Relaxed structures from a DFT study of these cases:
- an O vacancy with added N near the interface of amorphous Al2O3 on amorphous In3GaZn2O8
- an O vacancy near the interface of amorphous Al2O3 on amorphous In3GaZn2O8

They can include metastable forms and reference structures, such as a clean host or a free molecule. Learned potentials proposed many of the starting structures, and made any amorphous part.

A periodic cell (Al52Ga10In30NO157Zn20, charge +5), relaxed in r2SCAN:
270
Lattice="11 0 0 0 11 0 0 0 26.1985" pbc="T T T"
O 0.593 7.787 0.216
O 9.764 4.795 0.27
In 8.265 3.376 0.401
O 7.53 9.078 0.387
In 2.6 3.723 0.533
O 10.504 9.571 0.476
Zn 3.641 0.211 0.746
O 5.821 7.101 0.761
Zn 7.266 10.881 1.042
O 6.022 3.15 1.127
Ga 5.894 5.155 1.114
In 3.765 7.377 1.131
O 3.966 5.186 1.428
In 0.002 5.79 1.543
Zn 0.051 2.402 1.58
O 3.053 9.426 1.622
O 3.199 1.998 1.798
O 9.199 2.269 1.861
Zn 1.2 9.752 1.859
O 5.463 10.954 1.989
O 1.069 3.972 2.207
O 9.577 7.233 2.175
In 7.64 7.999 2.209
O 0.737 0.679 2.394
In 5.333 1.907 2.648
O 8.478 10.323 2.645
O 6.856 5.804 2.693
O 4.047 7.277 3.213
Ga 2.252 1.497 3.344
Zn 3.899 4.769 3.306
Ga 10.124 10.933 3.27
O 0.726 6.479 3.465
O 0.136 9.354 3.494
In 4.212 9.546 3.452
O 6.215 8.825 3.734
Zn 8.87 2.527 3.751
O 7.094 1.751 3.892
Ga 10.221 7.647 3.925
O 4.811 3.321 3.978
O 3.481 0.38 4.187
Zn 8.162 5.384 4.174
In 0.782 4.42 4.313
Zn 2.43 7.079 4.379
In 7.264 10.623 4.401
O 9.634 4.204 4.485
In 5.85 6.82 4.48
O 9.95 1.138 4.594
O 8.4 7.316 4.581
O 1.674 2.512 4.748
O 2.788 5.218 4.777
O 2.873 8.794 5.149
Zn 1.035 9.429 5.341
In 6.207 2.856 5.534
O 6.66 5.027 5.471
O 10.803 7.929 5.712
O 8.695 9.977 5.77
O 6.085 0.322 5.951
Zn 4.136 0.6 6.054
O 4.945 6.931 6.306
Zn 1.251 1.535 6.4
O 4.381 2.512 6.529
In 2.852 4.103 6.543
O 0.738 4.836 6.452
In 9.453 0.696 6.63
O 7.991 2.728 6.65
In 9.632 4.135 6.722
In 8.791 8.123 6.73
O 0.694 10.672 6.792
O 10.62 2.305 7.145
Zn 0.406 6.633 7.075
In 3.784 8.357 7.167
Zn 5.831 5.463 7.255
O 9.406 6.18 7.409
O 4.149 10.385 7.628
O 2.108 2.562 7.816
O 1.753 7.858 7.808
O 7.065 8.569 7.855
In 6.437 10.657 7.943
O 4.1 4.736 8.119
Ga 0.815 9.504 8.248
O 8.369 0.497 8.409
In 4.03 2.465 8.686
O 10.108 8.93 8.659
In 7.691 2.718 8.787
O 6.768 4.793 8.83
O 5.928 1.608 8.872
O 9.484 3.878 9.021
In 0.39 2.87 9.125
Zn 8.552 5.616 9.137
O 4.317 8.063 9.238
Zn 2.238 7.545 9.828
In 6.516 8.097 9.825
O 1.802 9.626 9.802
O 10.916 1.003 9.904
In 3.975 10.114 9.901
O 3.31 1.078 10.1
In 4.753 5.205 10.083
O 6.148 10.152 10.1
In 9.138 0.074 10.293
O 8.462 7.13 10.332
Ga 10.111 7.995 10.293
O 1.802 3.693 10.371
O 0.493 6.853 10.541
Zn 1.513 0.353 10.69
O 4.637 3.237 10.677
O 7.955 1.792 10.831
Zn 5.914 1.625 10.896
O 3.154 6.32 11.054
O 5.963 6.515 11.124
Ga 2.995 2.709 11.536
O 9.796 9.468 11.469
In 1.367 5.266 11.78
O 3.723 9.57 12.01
Zn 7.805 6.459 12.134
O 1.999 1.297 12.281
In 8.917 2.869 12.298
O 10.658 3.948 12.344
In 4.441 7.495 12.3
O 7.774 4.613 12.622
O 5.329 1.225 12.67
O 6.208 8.556 12.723
O 2.881 4.062 12.802
Zn 5.501 10.336 12.848
O 9.967 1.239 13.25
Ga 9.905 8.971 13.28
O 8.686 7.58 13.481
Ga 0.777 1.447 13.587
O 0.625 8.443 13.686
In 2.451 9.535 13.668
O 0.836 5.706 13.882
O 3.367 7.596 14.015
Al 10.864 4.29 14.057
Ga 5.885 2.054 14.187
O 7.745 2.454 14.292
O 5.636 3.885 14.342
Al 7.429 4.316 14.326
Zn 3.8 4.494 14.341
O 1.324 0.027 14.613
O 0.838 2.943 14.647
In 7.129 8.522 14.601
O 6.382 10.504 14.684
O 9.402 9.922 14.817
Al 0.762 7.116 14.866
O 9.373 4.561 14.979
In 9.12 1.041 15.222
O 7.231 5.789 15.377
O 10.23 7.282 15.808
O 3.06 9.454 15.756
O 5.268 1.618 15.923
O 4.047 5.821 15.889
Al 8.95 6.046 15.929
Al 3.622 7.696 15.851
O 5.602 7.757 15.987
O 2.981 3.575 16.221
O 1.904 6.907 16.168
Al 6.142 0.104 16.303
Al 9.794 8.97 16.297
Al 1.81 10.599 16.303
Al 1.17 2.708 16.379
Al 5.74 5.937 16.434
O 10.335 2.136 16.634
O 8.105 8.47 16.637
Al 2.419 5.259 16.676
O 7.826 0.448 16.808
O 1.955 1.242 16.928
Al 4.541 2.945 16.908
O 0.623 4.346 17.031
O 0.275 9.778 16.968
O 5.71 4.266 17.26
Al 9.705 3.625 17.381
O 5.508 9.912 17.437
O 8.874 5.233 17.507
Al 6.553 8.343 17.507
O 8.002 2.962 17.824
O 3.839 7.798 17.896
O 6.625 6.482 18.018
Al 7.255 4.556 18.128
O 2.592 10.358 18.238
Al 7.938 1.307 18.346
Al 4.068 9.464 18.334
O 4.178 2.104 18.404
O 2.515 5.358 18.453
Al 2.506 1.26 18.712
Al 0.846 9.704 18.695
Al 0.996 4.463 18.892
O 1.452 2.723 18.968
Al 2.708 7.006 18.99
O 6.478 0.724 19.175
O 10.153 3.588 19.195
O 1.346 8.074 19.167
O 6.859 8.651 19.266
O 9.343 0.998 19.397
O 10.199 9.178 19.367
O 0.017 5.818 19.459
O 0.806 0.333 19.577
Al 10.896 1.987 19.607
Al 7.255 6.938 19.713
Al 5.049 1.675 19.899
O 7.534 4.824 19.904
Al 10.717 7.513 19.936
Al 9.429 5.137 20.024
O 8.954 6.914 20.147
O 4.561 9.458 20.159
Al 6.416 10.136 20.241
Al 9.525 10.475 20.298
O 3.342 1.026 20.416
O 3.411 6.872 20.617
O 5.831 2.987 20.927
O 5.961 6.512 20.892
O 7.996 10.291 21.071
O 0.455 2.047 21.348
O 1.686 4.617 21.309
Al 6.169 4.767 21.294
Al 4.862 7.895 21.285
Al 1.039 0.332 21.428
O 5.578 0.478 21.38
Al 3.83 10.631 21.434
O 2.138 9.917 21.535
O 0.4 7.341 21.607
O 9.802 4.772 21.783
Al 3.01 5.661 21.814
O 10.494 10.534 21.761
O 6.171 8.873 22.073
Al 6.436 1.819 22.189
Al 1.398 3.154 22.283
O 4.442 4.776 22.356
Al 1.762 8.322 22.36
O 8.155 2.086 22.545
Al 0.317 5.662 22.452
Al 7.621 9.624 22.635
O 3.651 8.211 22.652
Al 8.769 3.757 22.798
O 7.263 4.771 22.79
O 2.843 2.467 23.142
O 2.026 6.362 23.175
O 4.008 10.862 23.248
O 1.144 0.586 23.376
Al 10.621 10.101 23.435
Al 4.229 3.483 23.538
O 0.58 4.08 23.514
O 9.095 9.045 23.476
O 7.1 0.003 23.695
O 5.692 2.491 23.663
O 0.797 8.807 23.846
Al 2.82 0.85 24.024
Al 8.411 1.348 24.237
Al 6.881 5.684 24.249
O 10.653 6.341 24.173
Al 4.242 7.886 24.239
O 5.529 6.741 24.326
Al 5.428 10.756 24.32
Al 9.512 7.637 24.416
O 9.238 3.259 24.459
O 9.944 0.426 24.583
Al 1.413 6.764 24.835
O 7.943 7.02 24.823
Al 0.534 1.122 25.024
O 5.291 9.139 24.987
Al 10.817 4.209 25.108
O 4.124 3.552 25.302
O 2.979 7.479 25.412
O 4.819 0.894 25.526
O 2.108 0.527 25.631
Al 5.673 2.507 25.577
O 6.771 4.623 25.645
Al 6.553 7.983 25.582
O 7.414 1.611 25.729
O 0.557 2.67 25.858
O 1.295 5.285 25.926
N 10.584 8.511 26.088

A periodic cell (Al52Ga10In30NO157Zn20, charge +5), relaxed in HSE06:
270
Lattice="11 0 0 0 11 0 0 0 26.1985" pbc="T T T"
O 9.788 4.835 0.213
O 0.595 7.795 0.167
In 8.296 3.428 0.339
O 10.503 9.551 0.447
In 2.591 3.704 0.496
O 7.522 8.958 0.493
Zn 3.594 0.235 0.703
O 5.753 7.051 0.713
O 6.025 3.176 1.111
Ga 5.859 5.152 1.091
In 3.736 7.365 1.102
Zn 7.194 10.679 1.223
O 3.932 5.154 1.44
In 0.02 5.767 1.524
Zn 0.048 2.392 1.562
O 3.045 9.449 1.594
O 3.192 1.976 1.802
O 9.196 2.383 1.851
Zn 1.19 9.762 1.864
O 5.463 10.921 2.114
O 1.078 3.969 2.198
O 9.631 7.207 2.166
In 7.673 7.883 2.303
O 0.718 0.681 2.41
In 5.389 1.905 2.596
O 6.815 5.823 2.699
O 8.495 10.299 2.727
O 4.002 7.31 3.168
Zn 3.815 4.6 3.275
Ga 10.139 10.911 3.333
Ga 2.263 1.478 3.36
In 4.189 9.526 3.445
O 0.734 6.436 3.473
O 0.16 9.342 3.508
Zn 8.868 2.512 3.74
O 6.189 8.783 3.774
O 7.096 1.722 3.9
Ga 10.26 7.625 3.922
O 4.756 3.19 3.986
O 3.379 0.29 4.24
Zn 8.126 5.391 4.24
In 0.76 4.398 4.313
In 5.727 6.77 4.447
Zn 2.431 7.031 4.367
In 7.233 10.582 4.437
O 9.612 4.202 4.511
O 8.438 7.322 4.534
O 9.95 1.142 4.622
O 1.66 2.505 4.748
O 2.805 5.171 4.774
O 2.881 8.723 5.176
O 6.576 4.98 5.424
Zn 1.067 9.409 5.363
In 6.186 2.792 5.535
O 10.802 7.924 5.718
O 8.686 9.99 5.799
O 6.107 0.341 5.99
Zn 4.142 0.558 6.059
O 4.955 6.926 6.313
Zn 1.217 1.528 6.41
O 0.733 4.822 6.442
O 4.365 2.479 6.549
In 2.835 4.071 6.545
In 9.389 0.727 6.645
O 7.97 2.727 6.668
In 9.63 4.119 6.727
In 8.805 8.135 6.734
O 0.72 10.652 6.807
Zn 0.391 6.62 7.068
O 10.595 2.292 7.167
Zn 5.815 5.429 7.237
In 3.772 8.32 7.179
O 9.376 6.169 7.377
O 4.179 10.335 7.628
O 2.087 2.565 7.835
O 1.743 7.831 7.829
O 7.089 8.574 7.862
In 6.436 10.65 7.982
O 4.08 4.714 8.111
Ga 0.809 9.482 8.25
O 8.36 0.503 8.453
In 4.017 2.435 8.687
O 10.113 8.889 8.656
In 7.677 2.737 8.802
O 6.756 4.788 8.819
O 5.93 1.619 8.914
O 9.474 3.884 9.005
In 0.367 2.872 9.13
Zn 8.533 5.626 9.115
O 4.313 8.027 9.232
In 6.493 8.064 9.797
O 1.791 9.62 9.804
O 10.911 1.028 9.945
Zn 2.175 7.543 9.853
In 3.967 10.077 9.894
O 3.324 1.035 10.071
In 4.676 5.227 10.062
O 6.122 10.102 10.103
In 9.134 0.135 10.344
O 8.431 7.121 10.345
Ga 10.064 8.014 10.313
O 1.709 3.742 10.405
O 0.44 6.879 10.615
Zn 1.534 0.37 10.676
O 4.559 3.259 10.669
Zn 5.881 1.681 10.919
O 7.965 1.85 10.874
O 3.109 6.329 11.062
O 5.922 6.497 11.107
Ga 2.925 2.794 11.544
O 9.751 9.491 11.486
In 1.298 5.3 11.841
O 3.713 9.547 12.015
Zn 7.767 6.48 12.164
O 1.986 1.356 12.262
In 4.421 7.475 12.297
In 8.911 2.889 12.38
O 10.628 3.971 12.477
O 5.384 1.197 12.683
O 7.805 4.651 12.746
O 2.848 4.125 12.812
O 6.179 8.507 12.766
Zn 5.5 10.303 12.833
O 9.988 1.272 13.313
Ga 9.897 8.977 13.3
O 8.666 7.607 13.508
Ga 0.811 1.46 13.615
O 0.61 8.431 13.712
In 2.453 9.483 13.674
O 0.82 5.708 13.946
O 3.368 7.568 14.018
Ga 5.9 1.99 14.222
Al 10.893 4.274 14.192
O 7.75 2.463 14.345
O 5.59 3.822 14.364
Al 7.332 4.284 14.386
Zn 3.762 4.45 14.383
O 1.368 0.006 14.582
In 7.119 8.539 14.62
O 0.895 2.923 14.709
O 6.382 10.512 14.698
O 9.409 9.938 14.836
Al 0.754 7.123 14.912
In 9.167 1.055 15.268
O 9.48 4.492 15.267
O 7.248 5.726 15.452
O 3.082 9.435 15.746
O 10.227 7.289 15.845
O 4.051 5.818 15.906
Al 3.629 7.681 15.854
O 5.291 1.603 15.959
Al 8.942 6.072 16.029
O 5.619 7.737 15.989
O 3.01 3.578 16.249
O 1.917 6.917 16.19
Al 6.168 0.095 16.329
Al 9.795 8.979 16.305
Al 1.838 10.583 16.279
Al 1.216 2.701 16.458
Al 5.729 5.933 16.478
O 8.109 8.443 16.637
O 10.384 2.125 16.684
Al 2.426 5.264 16.695
O 7.852 0.449 16.814
O 2.02 1.213 16.895
Al 4.559 2.938 16.928
O 0.295 9.777 16.943
O 0.667 4.386 17.001
Al 9.722 3.698 17.245
O 5.71 4.264 17.295
O 5.528 9.897 17.44
Al 6.557 8.329 17.516
O 8.887 5.3 17.628
O 8.027 2.994 17.755
O 3.854 7.79 17.897
O 6.612 6.486 18.037
Al 7.264 4.558 18.143
O 2.61 10.343 18.226
Al 7.953 1.35 18.329
Al 4.082 9.454 18.33
O 4.186 2.094 18.412
O 2.525 5.363 18.467
Al 2.526 1.238 18.69
Al 0.859 9.707 18.666
O 1.459 2.72 18.846
Al 0.987 4.477 18.867
Al 2.71 7.014 18.988
O 10.187 3.615 19.126
O 6.496 0.748 19.16
O 1.356 8.09 19.163
O 6.867 8.65 19.266
O 10.205 9.193 19.332
O 9.353 1.019 19.368
O 0.037 5.848 19.434
O 0.82 0.344 19.52
Al 10.902 2.002 19.514
Al 7.261 6.942 19.723
Al 5.057 1.673 19.898
O 7.529 4.819 19.912
Al 9.44 5.155 19.939
Al 10.721 7.531 19.92
O 8.962 6.925 20.125
O 4.568 9.468 20.144
Al 6.427 10.139 20.232
Al 9.532 10.495 20.261
O 3.339 1.023 20.41
O 3.425 6.896 20.611
O 5.826 2.989 20.925
O 5.968 6.517 20.898
O 8.012 10.319 21.047
O 0.489 2.074 21.257
O 1.702 4.644 21.263
Al 6.171 4.768 21.289
Al 4.878 7.911 21.27
Al 1.052 0.356 21.362
O 5.581 0.483 21.355
Al 3.849 10.632 21.431
O 2.151 9.945 21.534
O 0.407 7.365 21.585
O 9.822 4.788 21.722
O 10.51 10.555 21.711
Al 3.024 5.675 21.794
O 6.192 8.904 22.023
Al 6.438 1.819 22.18
Al 1.401 3.18 22.22
O 4.442 4.78 22.349
Al 1.772 8.339 22.343
Al 0.328 5.682 22.398
O 8.154 2.123 22.509
O 3.674 8.256 22.637
Al 7.628 9.658 22.612
Al 8.785 3.791 22.739
O 7.27 4.783 22.773
O 2.837 2.485 23.081
O 2.042 6.399 23.137
O 1.115 0.626 23.315
O 4.038 10.901 23.261
O 9.101 9.073 23.447
Al 10.627 10.132 23.389
Al 4.225 3.477 23.516
O 0.623 4.112 23.468
O 5.662 2.463 23.642
O 7.111 0.039 23.664
O 0.793 8.838 23.809
Al 2.78 0.869 23.92
O 10.671 6.353 24.133
Al 8.431 1.404 24.186
Al 6.894 5.7 24.226
Al 4.271 7.911 24.219
O 5.546 6.757 24.286
Al 5.458 10.789 24.343
O 9.295 3.314 24.382
Al 9.531 7.654 24.365
O 9.951 0.462 24.54
Al 1.428 6.77 24.801
O 7.96 7.04 24.789
Al 0.531 1.176 24.964
O 5.348 9.147 24.967
Al 10.834 4.249 25.051
O 4.119 3.513 25.283
O 2.993 7.497 25.379
O 2.126 0.6 25.546
O 4.951 0.859 25.639
O 7.445 1.756 25.621
Al 5.71 2.511 25.555
O 6.771 4.657 25.632
Al 6.558 7.949 25.593
O 0.559 2.701 25.836
O 1.32 5.3 25.903
N 10.6 8.51 26.051

A periodic cell (Al52Ga10In30O158Zn20), relaxed in r2SCAN:
270
Lattice="11 0 0 0 11 0 0 0 26.1985" pbc="T T T"
O 0.151 10.064 0.019
O 9.93 4.699 0.246
In 8.281 3.468 0.423
O 7.312 9.155 0.502
In 2.652 3.633 0.551
O 5.651 7.1 0.64
Zn 3.518 0.187 0.708
O 1.292 7.302 0.652
O 6.053 3.204 1.086
Ga 5.86 5.242 1.056
In 3.542 7.335 1.056
Zn 7.336 10.97 1.069
O 3.949 5.138 1.417
In 0.046 5.877 1.505
Zn 1.071 9.137 1.471
Zn 0.022 2.475 1.561
O 3.082 9.467 1.565
O 3.251 1.94 1.814
O 9.158 2.295 1.855
O 1.112 4.023 2.173
O 9.543 7.194 2.2
In 7.67 8.076 2.248
O 0.732 0.808 2.364
O 5.715 10.974 2.369
In 5.375 1.977 2.61
O 6.824 5.844 2.638
O 8.552 10.326 2.633
Ga 10.252 10.908 3.133
O 3.953 7.279 3.162
Ga 2.208 1.45 3.338
Zn 3.833 4.73 3.283
O 0.215 9.292 3.363
In 4.188 9.523 3.402
O 0.653 6.442 3.587
Zn 8.95 2.489 3.762
O 6.194 8.752 3.764
O 7.138 1.879 3.897
Ga 10.221 7.659 3.922
O 4.729 3.28 3.996
Zn 8.124 5.375 4.104
O 3.301 0.262 4.244
In 7.152 10.704 4.25
In 0.756 4.405 4.294
Zn 2.372 7.072 4.35
In 5.723 6.763 4.405
O 9.609 4.202 4.494
O 10.005 1.036 4.561
O 8.417 7.29 4.573
O 1.686 2.531 4.758
O 2.786 5.222 4.787
O 2.847 8.734 5.204
Zn 1.054 9.49 5.257
O 6.623 5.01 5.425
In 6.174 2.842 5.534
O 10.725 8.07 5.74
O 8.421 10.029 5.815
O 6.015 0.429 5.878
Zn 4.065 0.597 6.016
O 5.015 6.965 6.33
Zn 1.211 1.536 6.381
O 4.335 2.502 6.544
In 2.813 4.084 6.527
O 0.7 4.851 6.465
In 9.42 0.674 6.561
In 8.636 8.103 6.59
O 7.955 2.759 6.679
In 9.598 4.156 6.707
O 0.646 10.665 6.791
Zn 0.346 6.673 6.989
O 10.571 2.295 7.142
Zn 5.838 5.451 7.224
In 3.741 8.318 7.154
O 9.351 6.233 7.402
O 4.184 10.363 7.628
O 2.071 2.55 7.837
In 6.443 10.686 7.827
O 1.678 7.837 7.863
O 7.065 8.63 7.918
O 4.083 4.722 8.107
Ga 0.767 9.493 8.241
O 8.348 0.536 8.385
In 4.023 2.46 8.672
In 7.703 2.71 8.798
O 6.744 4.816 8.849
O 5.919 1.58 8.902
O 10.069 9.113 8.878
O 9.474 3.918 9.037
In 0.36 2.886 9.104
Zn 8.532 5.654 9.126
O 4.29 8.024 9.237
Zn 2.211 7.538 9.849
In 6.491 8.082 9.83
O 1.789 9.66 9.787
In 3.937 10.12 9.826
In 4.749 5.234 10.038
O 3.276 1.099 10.107
O 10.859 1.114 10.076
In 9.156 10.988 10.215
O 6.081 10.111 10.284
O 1.739 3.698 10.416
O 8.459 7.117 10.408
Ga 10.098 8.013 10.395
Zn 1.482 0.368 10.698
O 4.617 3.265 10.685
O 0.487 6.884 10.668
Zn 5.941 1.742 10.918
O 7.977 1.788 10.866
O 3.134 6.29 11.068
O 5.96 6.496 11.182
Ga 2.969 2.707 11.515
O 9.783 9.469 11.591
In 1.346 5.255 11.842
O 3.681 9.492 11.951
Zn 7.788 6.443 12.201
O 2.024 1.279 12.315
In 8.965 2.83 12.339
In 4.423 7.451 12.313
Zn 5.587 10.287 12.383
O 10.66 3.956 12.515
O 5.363 1.148 12.641
O 7.806 4.591 12.747
O 2.84 4.023 12.828
O 6.172 8.542 12.817
O 10.027 1.275 13.39
Ga 9.91 8.936 13.357
O 8.655 7.56 13.59
In 2.483 9.503 13.649
Ga 0.851 1.448 13.659
O 0.631 8.415 13.765
O 0.883 5.676 13.997
O 3.35 7.556 14.025
Al 10.949 4.238 14.227
Ga 5.946 1.741 14.261
Al 7.221 4.175 14.337
O 7.757 2.41 14.373
O 5.534 3.637 14.355
Zn 3.741 4.327 14.404
In 7.131 8.68 14.624
O 1.366 10.971 14.613
O 6.467 10.697 14.742
O 0.932 2.891 14.785
Al 0.774 7.103 14.947
O 9.394 9.913 14.878
In 9.198 1.063 15.326
O 9.576 4.462 15.33
O 7.234 5.603 15.437
O 3.123 9.422 15.749
Al 3.646 7.659 15.842
O 4.051 5.785 15.886
O 10.231 7.266 15.873
Al 8.939 6.026 15.983
O 5.636 7.712 15.961
O 5.303 1.579 16.061
O 1.932 6.922 16.236
O 3.018 3.56 16.295
Al 9.798 8.954 16.35
Al 1.871 10.556 16.29
Al 6.224 0.118 16.433
Al 5.731 5.896 16.456
Al 1.243 2.691 16.562
Al 2.4 5.243 16.718
O 8.097 8.45 16.65
O 10.421 2.116 16.786
O 7.919 0.423 16.895
O 2.069 1.185 16.897
O 0.316 9.76 16.939
Al 4.562 2.921 16.971
O 0.69 4.396 17.058
Al 9.799 3.748 17.275
O 5.709 4.246 17.317
O 5.536 9.861 17.429
Al 6.549 8.29 17.511
O 8.888 5.318 17.626
O 8.056 3.003 17.768
O 3.875 7.77 17.888
O 6.602 6.465 18.019
Al 7.277 4.554 18.148
O 2.616 10.313 18.221
Al 4.088 9.435 18.32
Al 7.949 1.378 18.373
O 4.163 2.111 18.468
O 2.574 5.356 18.479
Al 2.52 1.206 18.717
Al 0.86 9.707 18.67
O 1.45 2.692 18.79
Al 2.709 7.015 18.977
O 6.462 0.755 19.13
Al 1.098 4.47 19.08
O 10.197 3.626 19.191
O 1.352 8.09 19.16
O 6.841 8.621 19.258
O 10.177 9.189 19.266
O 9.345 1.019 19.382
O 0.054 5.863 19.434
O 0.832 0.343 19.492
Al 10.89 1.985 19.494
Al 7.239 6.909 19.726
Al 5.04 1.674 19.948
O 7.527 4.826 19.919
Al 10.707 7.538 19.914
Al 9.451 5.178 19.952
O 8.948 6.944 20.073
O 4.527 9.45 20.114
Al 9.482 10.468 20.225
Al 6.379 10.094 20.25
O 3.296 1.012 20.438
O 3.404 6.859 20.593
O 5.94 6.493 20.888
O 5.832 2.959 20.986
O 1.812 4.472 21.021
O 7.968 10.34 21.022
O 0.459 2.056 21.234
Al 4.835 7.883 21.239
O 5.535 0.455 21.321
Al 1.029 0.338 21.386
Al 6.145 4.754 21.36
O 2.122 9.907 21.492
Al 3.805 10.605 21.454
O 0.319 7.412 21.594
O 10.483 10.534 21.624
Al 2.95 5.617 21.749
O 9.762 4.923 21.751
O 6.165 8.915 21.927
Al 6.455 1.707 22.246
Al 1.332 3.211 22.18
O 4.41 4.781 22.358
Al 1.712 8.339 22.402
O 8.16 2.162 22.47
Al 0.139 5.879 22.629
O 3.66 8.272 22.591
Al 7.583 9.668 22.606
Al 8.783 3.824 22.738
O 7.284 4.822 22.811
O 2.765 2.563 23.089
O 1.95 6.353 23.067
O 3.978 -0.001 23.264
O 1.052 0.551 23.307
Al 10.531 10.158 23.318
O 0.462 4.147 23.361
O 9.041 9.059 23.354
O 6.996 0.132 23.54
Al 4.219 3.475 23.541
O 5.652 2.431 23.668
O 0.709 8.91 23.763
Al 2.647 0.938 23.884
O 5.715 6.82 24.147
Al 4.364 7.879 24.123
Al 8.481 1.513 24.189
Al 7.088 5.812 24.278
O 10.721 6.544 24.319
O 9.849 0.452 24.408
O 9.231 3.303 24.387
Al 5.393 10.839 24.358
Al 9.684 7.978 24.653
O 5.354 9.171 24.844
O 8.072 7.176 24.949
Al 1.504 6.629 25.006
Al 10.909 3.978 25.078
O 3.132 7.343 25.19
Al 0.44 0.68 25.291
O 4.17 3.47 25.303
O 2.235 0.621 25.533
Al 5.712 2.463 25.596
O 1.432 4.933 25.643
Al 6.551 8.03 25.602
O 7.479 1.707 25.672
O 6.869 4.754 25.659
O 5.043 0.798 25.781
O 0.397 2.393 25.816
O 9.984 9.17 26.009
